Computed values

bare GaSb(110) surface, reaction H2O(g) → OH* + H* (dissociative adsorption; OH goes to the Ga atom and H to the Sb atom) at two bonded surface atoms (bare Ga and bare Sb), surface cell area 1.58 nm² / r2SCAN+rVV10 / Bader charge on the reacting Sb atom in the transition state -0.19 e / Bader charge on the reacting Ga atom in the transition state 0.77 e / Bader charge on the reacting O atom in the transition state -1.16 e / Bader charge on the reacting H atom in the transition state 0.01 e